DFT results

Ca1 S3 Sn1 (R3̄, No. 148)
functional: r2SCAN+rVV10
density ρ: 3.57 g cm⁻³
energy above the convex hull of competing phases: 70 meV atom⁻¹
energy of cohesion: 4.22 eV/atom

Re1 V1 W1 (P4mm, No. 99)
functional: r2SCAN
density ρ: 16.03 g cm⁻³
energy of cohesion: 6.97 eV/atom
density of states at the Fermi level: 0.507 per eV per atom